1. PtV2S6 (No. 12): r²SCAN+rVV10 atomic volume 18.0 Å³ per atom